First-principles data

[r²SCAN+rVV10] Lu-substituted wurtzite AlN (16.7% cation-site substitution), (0001) film, +1% biaxial strain, Al40Lu8N48 SQS cell, homogeneous polarization switching via the h-BN-like structure: mean travel of the anions relative to the cations = 1.096 Å, effective charge of an anion over its travel = -3.02 e
[r²SCAN+rVV10] polar orthorhombic (Pca21) ZrO2, coherent (nucleation-free) switching via the tetragonal phase, (111) film, 0% biaxial strain: mean travel of the anions relative to the cations = 0.577 Å, effective charge of an anion over its travel = -1.97 e